Calculated properties

## Hf5S8 [R-3m], N substituting for S (3-fold site), 1 in 16
vdW-DF-C09 results
DOS within ~0.4 eV of EF: 0.287 states/eV per atom

## SrZnSi [#194], neutral vacant strontium site, 24-atom cell
PBEsol results
DOS within ~0.4 eV of EF: 0.430 states/eV per atom

## Ca₄GaP [#123]
r2SCAN+SOC results
ΔHf: -0.73 eV/atom

## Y₄InSe₃ [#139], phosphorus dopant on a selenium site (site 2 of 2), 1 in 15
PBEsol results
DOS within ~0.4 eV of EF: 0.314 states/eV per atom

## Mn₂TiS₄ [#12], (110) surface, 9.4 Å film
optB86b-vdW results
DOS within ~0.2 eV of EF: 0.621 states/eV per atom
degree of spin polarisation around EF: -9.19 %
maximum atom-resolved spin moment: 3.159 μ_B

## AgAlGeS₄ [#82], neutral vacant aluminum site, 35-atom cell
r2SCAN results
avg. 1NN radial relaxation around the defect (+ outward, − inward): -0.159 Å
displacement d_max of the most displaced host atom: 0.209 Å

## CoNi4 [I4/m], (110) surface, 3.9 Å film
r2SCAN+rVV10 results
magnetic moment: 1.08 Bohr magnetons per atom

## BeCd₃Te₄ [#121], (100) surface, 15.7 Å film
HSEsol results
calculated Eg^dir: 1.383 eV

## Cu2SnCl6 [R-3], sheet, 1 layer
HSEsol results
electron affinity χ: 4.62 eV

## Sc₆PdSi₂ [#157], neutral vacant scandium site (11-fold site), 27-atom cell
N12 results
DOS within ~0.4 eV of EF: 1.213 states/eV per atom

## Co₆Ni₃Cu [#38], (110) surface, 7.6 Å film
r2SCAN results
surface energy γ: 2.58 J/m2

## Rb₂Li₂PbO₄ [#12]
HSE06 results
calculated electronic band gap: 3.00 eV

## La₂Cu₃AuAs₄ [#21], palladium dopant on a copper site (4-fold site), 1 in 9
r2SCAN results
DOS within ~0.4 eV of EF: 0.216 states/eV per atom

## Pd5Se4 [P21/c], (010) surface, 9.2 Å film
PBEsol results
surface energy γ: 0.91 J/m2

## Ca₄La₂As₃O₂ [#139]
SevenNet-0 (machine-learned potential) results
ΔHf: -1.96 eV/atom

## Co₂Pd₂Ni [#160]
PET-OMat-S (machine-learned potential) results
remark: without LO-TO splitting
ω_max(Γ): 271 cm-1

## TiRu3P2 [Pmc21]
LDA results
DOS within ~0.4 eV of EF: 0.481 states/eV per atom

## TiPt₂SSe₅ [#156]
rVV10 results
DOS within ~0.4 eV of EF: 0.304 states/eV per atom

## FrCu₃S₂ [#164], neutral sulfur-on-copper antisite defect, 36-atom cell, from the pure elements
r2SCAN+D3(BJ)-ATM results
remark: doubtful: it includes the strain energy of another functional's geometry
energy of formation: 1.28 eV

## Lu₂MoO₆ [#121], (101) surface, 7.7 Å film
HSE06 results
mean NN distance: 1.928 Å
vertical distance between the film's topmost and bottommost nuclei: 6.590 Å
separation of the closest pair of atoms: 1.752 Å

## In₃P₂As [#9]
MACE-MPA-0 (machine-learned potential) results
ΔHf: -0.24 eV/atom

## Sc2Pt10SiGe [I4/mmm]
PBEsol results
ΔHf: -0.89 eV/atom

## Mg6GaSn [P4/mmm], neutral Mg vacancy (next to 4 Ga and 8 Mg), 32-atom cell
LDA results
DOS within ~0.4 eV of EF: 0.384 states/eV per atom

## ordered TlCl₀.₆Br₀.₄ [#12], (010) surface, 8.8 Å film
vdW-DF2 results
remark: doubtful: it includes the strain energy of another functional's geometry
surface energy γ: 0.22 J/m2